We ran PET-OMAD-S (machine-learned potential) on Ag₄Pt₂InAl in P6̄m2, No. 187 and found that its formation enthalpy is -0.17 eV/atom.